First-principles data

Formula & Symmetry & Case & Functional & Largest spin moment on one atom [μB] \\
\hline
Na3PuO4 & Fmmm & - & HSE06 & 3.470 \\
BaFeSeO6 & C2 & spins parallel & r2SCAN & 1.779 \\